With HSE12, we obtain for a (010) slab of Y2IrSi [Amm2, #38] (8.3 Å film) a workfunction of 3.52 eV. With GGA-PBEsol, we obtain for TiRhAs [F-43m] (remark: without LO-TO splitting) a maximum zone-center phonon frequency (no LO-TO splitting) of 258 1/cm. With EAM (force field), we obtain for a (0001) slab of TaCo2Ni [R-3m, #166] (6.2 Å film) a surface energy γ of 2.06 J m-2. Calculations on Y2ZnAl [Fm-3m, #225] with HSE12 yield a density of states within about 0.4 eV of the Fermi energy of 0.425 states/eV per atom. With GGA-PBEsol, we obtain for Ca2MgRh3 [P6_3/mmc, #194] a volume per atom of 18.1 Å3/atom. With DFT-LDA, we obtain for a (110) slab of InSnBi [F-43m, #216] (12.9 Å film) (remark: doubtful: it includes the strain energy of another functional's geometry) a surface energy γ of 0.43 J m-2. With r²SCAN, we obtain for Mn incorporated on the Ir sublattice (MnIr) in NaMgIrH6 [F-43m, #216] (1 in 4) a lattice parameter along the a axis of 6.796 Å, a mean distance between the dopant and its 6 nearest neighbours of 1.617 Å and a ΔV/V (per-atom volumes) of -0.516 %. With HSE, we obtain for LiBaSr3B3N6 [R-3m, #166] a ΔEf of -1.13 eV per atom. Calculations on Ni incorporated on the Ru sublattice (NiRu) in La5Ru2Au [Fmmm, #69] (1 in 8) with DFT-LDA yield a density of states within about 0.4 eV of the Fermi energy of 0.998 states/eV per atom. With r²SCAN, we obtain for TaAg5Pt3 [Imm2, #44] a ΔEf of -0.10 eV per atom. Calculations on a (11-20) slab of CoAgCu2 [R3m, #160] (3.9 Å film) with EAM (force field) yield a surface energy γ of 1.56 J m-2. With r2SCAN+SOC, we obtain for a (11-20) slab of Y3Sc2 [R-3m, #166] (3.4 Å film) a workfunction of 2.99 eV. Calculations on a sheet of AsSeCl [P3m1] (1 layer) with PBEsol+D3(BJ)+SOC yield a hole effective mass mh* harmonically averaged over directions of 0.745 m_0. Calculations on Y2Sc4AlIn3N10 [C2] with HSE yield a computed electronic band gap of 2.33 eV. With GGA-PBEsol, we obtain for the (010) surface of La2NiTiO6 [P21/c] (11.1 Å film) a surface energy γ of 1.16 J m-2. Calculations on I substituting for Se in Co3Sn2Se2 [R-3m] (1 in 8) with GGA-PBEsol (remark: doubtful: the smearing may have much effect on the result) yield a total magnetization of the cell of 3.898 μ_B and a largest atomic spin magnetic moment of 0.394 μ_B.